formula, space group, case, functional, result
Ti₃TaO₃N, "P4mm, tetragonal", -, DFT (r2SCAN), shear modulus 87 GPa; Young's modulus 232 GPa
Ba₂Sb₂O₅, "P2₁/m, monoclinic", -, DFT (r2SCAN), volume 21.1 Å³/atom
V₂Si₄O₁₃, "C2, monoclinic", element: Li, r2SCAN+U, mean binding energy of Li in the voids 3.08 eV; mean voltage on filling with Li 3.08 V; swelling on filling with Li -8.4 %; Li atoms taken up per formula unit 2; energy above rivals once filled with Li 77 meV per atom
AgAu₂, "Immm, orthorhombic", -, DFT (r2SCAN), bulk modulus 136 GPa